r2SCAN run on ScZrN2 (R-3m), As_N center, site fraction 1/14 finished: cell length a = 3.264 angstrom, length of lattice vector c = 15.99 angstrom, mean dopant–neighbour distance over the 6 closest atoms = 2.485 angstrom, ΔV_atom/V_atom = 5.007 %